DFT results

The initial uptake of tricarbonyl(trimethylenemethane)ruthenium after the inhibitor acetic acid (100 Pa; a layer with a one-molecule gap in each cell wherever it stays) on bare Ru(0001) versus amorphous TiO2 with 4.1 OH per nm² (precursor at 10 Pa) was studied in transition-state theory on optB88-vdW//r²SCAN+rVV10 (no better than guessing on published processes) (remark: r2SCAN+rVV10 missed its lab check on sticking probabilities; first steps on ideal surfaces, not a film's selectivity; one patch of a glass that a learned potential made; this approach missed its lab check on selectivity; uptake on Ru(0001) is rough), where its orders of magnitude by which uptake on Ru(0001) is faster than on TiO2 at 150 °C equals -18.6.